DFT (r2SCAN) predicts that SnC (tin carbide) (P6_3mc) ([11-20] axis strained uniaxially by -0.8%) has a hole effective mass (harmonic mean over directions) of 0.238 m0, an E(ε) − E(0) of 0.833 meV per atom and a uniaxial stress (tension positive) of -1.963 GPa.
rSCAN predicts that RbPbP (rubidium lead phosphide) (P6_3mc) has a computed band-gap energy of 0.67 eV.
DFT (PBEsol) predicts that GaLuO3 (gallium lutetium oxide) (Cmcm) has a ρ of 9.316 g cm⁻³, an average nearest-neighbor distance of 2.041 Å, an a-axis lattice constant of 3.043 Å, a b-axis lattice constant of 9.714 Å, a lattice constant c of 7.059 Å and a ⟨d⟩ from the Lu site to its 6 NNs of 2.295 Å. Experimentally, GaLuO3 (phase not stated) has a density of 8.8 g/cm³.
DFT (r2SCAN) gives CrTi5MoN7 (chromium titanium molybdenum nitride) (R3m) a V/N of 9.5 Å3/atom.